DFT results

Within binary-encounter-Bethe (BEB) theory on Hartree-Fock orbitals with an ωB97M-V threshold, gaseous InMe(NH2)2 (name: diamido(methyl)indium) (remark: not checked against measurements) is found to have a maximum total electron-impact ionization cross section of 12.3 Å² and an electron energy at the ionization cross section maximum of 78 eV.

gaseous WFCl5 (name: pentachlorofluorotungsten) was studied in binary-encounter-Bethe (BEB) theory on Hartree-Fock orbitals with an ωB97M-V threshold (remark: not checked against measurements; Hartree-Fock's electronic state may differ from DFT's), where its maximum total electron-impact ionization cross section equals 18.6 Å² and its electron energy at the ionization cross section maximum equals 78 eV.

Within binary-encounter-Bethe (BEB) theory on Hartree-Fock orbitals with an ωB97M-V threshold, gaseous GeHFCl (name: chlorofluorogermyl radical) is found to have a maximum total electron-impact ionization cross section of 7.20 Å².

Within binary-encounter-Bethe (BEB) theory on Hartree-Fock orbitals with an ωB97M-V threshold, gaseous SiCl3(NHMe) (name: trichloro(methylamino)silane) (remark: not checked against measurements) is found to have a maximum total electron-impact ionization cross section of 16.2 Å² and an electron energy at the ionization cross section maximum of 74 eV.

gaseous SH (name: sulfanyl radical) was studied in binary-encounter-Bethe (BEB) theory on Hartree-Fock orbitals with an ωB97M-V threshold, where its maximum total electron-impact ionization cross section equals 4.05 Å².

Within binary-encounter-Bethe (BEB) theory on Hartree-Fock orbitals with an ωB97M-V threshold, gaseous GeF2Cl2 (name: dichlorodifluorogermane) is found to have a maximum total electron-impact ionization cross section of 9.54 Å².

gaseous GeCl2(NMe2) (name: dichloro(dimethylamido)germanium) was studied in binary-encounter-Bethe (BEB) theory on Hartree-Fock orbitals with an ωB97M-V threshold (remark: not checked against measurements; its ionization threshold is unsure), where its maximum total electron-impact ionization cross section equals 16.5 Å² and its electron energy at the ionization cross section maximum equals 72 eV.

Within binary-encounter-Bethe (BEB) theory on Hartree-Fock orbitals with an ωB97M-V threshold, gaseous SnF4(PMe3) (name: tetrafluoro(trimethylphosphine)tin) (remark: not checked against measurements) is found to have a maximum total electron-impact ionization cross section of 16.7 Å² and an electron energy at the ionization cross section maximum of 94 eV.

gaseous Ru(OH)2 (name: dihydroxoruthenium) was studied in binary-encounter-Bethe (BEB) theory on Hartree-Fock orbitals with an ωB97M-V threshold (remark: not checked against measurements; Hartree-Fock's electronic state may differ from DFT's), where its maximum total electron-impact ionization cross section equals 8.44 Å² and its electron energy at the ionization cross section maximum equals 90 eV.

gaseous WCl2Br (name: bromodichlorotungsten) was studied in binary-encounter-Bethe (BEB) theory on Hartree-Fock orbitals with an ωB97M-V threshold (remark: not checked against measurements; Hartree-Fock's electronic state may differ from DFT's), where its maximum total electron-impact ionization cross section equals 14.2 Å² and its electron energy at the ionization cross section maximum equals 69 eV.

gaseous Si2H4 (name: disilene) was studied in binary-encounter-Bethe (BEB) theory on Hartree-Fock orbitals with an ωB97M-V threshold, where its maximum total electron-impact ionization cross section equals 9.04 Å².

Within binary-encounter-Bethe (BEB) theory on Hartree-Fock orbitals with an ωB97M-V threshold, gaseous SnCl2(OH) (name: dichloro(hydroxo)tin) (remark: not checked against measurements) is found to have a maximum total electron-impact ionization cross section of 11.0 Å² and an electron energy at the ionization cross section maximum of 72 eV.

Within binary-encounter-Bethe (BEB) theory on Hartree-Fock orbitals with an ωB97M-V threshold, gaseous IrClBr (name: bromochloroiridium) (remark: not checked against measurements; Hartree-Fock's electronic state may differ from DFT's) is found to have a maximum total electron-impact ionization cross section of 11.5 Å² and an electron energy at the ionization cross section maximum of 70 eV.

Within binary-encounter-Bethe (BEB) theory on Hartree-Fock orbitals with an ωB97M-V threshold, gaseous SiHCl2 (name: dichlorosilyl radical) is found to have a maximum total electron-impact ionization cross section of 9.52 Å².

Within binary-encounter-Bethe (BEB) theory on Hartree-Fock orbitals with an ωB97M-V threshold, gaseous InCl(AsH3) (name: (arsine)chloroindium) (remark: not checked against measurements) is found to have a maximum total electron-impact ionization cross section of 12.8 Å² and an electron energy at the ionization cross section maximum of 63 eV.

Within binary-encounter-Bethe (BEB) theory on Hartree-Fock orbitals with an ωB97M-V threshold, gaseous Ru(MeCp)H (name: hydrido(methylcyclopentadienyl)ruthenium) (remark: not checked against measurements; Hartree-Fock's electronic state may differ from DFT's) is found to have a maximum total electron-impact ionization cross section of 19.7 Å² and an electron energy at the ionization cross section maximum of 74 eV.

gaseous Si(OEt)2 (name: diethoxosilicon) was studied in binary-encounter-Bethe (BEB) theory on Hartree-Fock orbitals with an ωB97M-V threshold (remark: not checked against measurements), where its maximum total electron-impact ionization cross section equals 16.2 Å² and its electron energy at the ionization cross section maximum equals 79 eV.

Within binary-encounter-Bethe (BEB) theory on Hartree-Fock orbitals with an ωB97M-V threshold, gaseous SeO(OH) (name: hydroxooxoselenium) (remark: not checked against measurements) is found to have a maximum total electron-impact ionization cross section of 6.31 Å² and an electron energy at the ionization cross section maximum of 86 eV.

gaseous TeI4 (name: tellurium tetraiodide) was studied in binary-encounter-Bethe (BEB) theory on Hartree-Fock orbitals with an ωB97M-V threshold (remark: not checked against measurements), where its maximum total electron-impact ionization cross section equals 25.5 Å² and its electron energy at the ionization cross section maximum equals 53 eV.

Within binary-encounter-Bethe (BEB) theory on Hartree-Fock orbitals with an ωB97M-V threshold, gaseous Sr(OH)2 (name: dihydroxostrontium) (remark: not checked against measurements) is found to have a maximum total electron-impact ionization cross section of 7.81 Å² and an electron energy at the ionization cross section maximum of 75 eV.

gaseous CoHCl2 (name: dichlorohydridocobalt) was studied in binary-encounter-Bethe (BEB) theory on Hartree-Fock orbitals with an ωB97M-V threshold (remark: not checked against measurements; Hartree-Fock's electronic state may differ from DFT's), where its maximum total electron-impact ionization cross section equals 9.26 Å² and its electron energy at the ionization cross section maximum equals 76 eV.

gaseous GeH (name: germylidyne radical) was studied in binary-encounter-Bethe (BEB) theory on Hartree-Fock orbitals with an ωB97M-V threshold, where its maximum total electron-impact ionization cross section equals 5.06 Å².

Within binary-encounter-Bethe (BEB) theory on Hartree-Fock orbitals with an ωB97M-V threshold, gaseous C2H5Br (name: bromoethane) (remark: not checked against measurements) is found to have a maximum total electron-impact ionization cross section of 9.75 Å² and an electron energy at the ionization cross section maximum of 68 eV.

Within binary-encounter-Bethe (BEB) theory on Hartree-Fock orbitals with an ωB97M-V threshold, gaseous Si(vinyl)3 (name: trivinylsilicon) (remark: not checked against measurements) is found to have a maximum total electron-impact ionization cross section of 17.8 Å² and an electron energy at the ionization cross section maximum of 69 eV.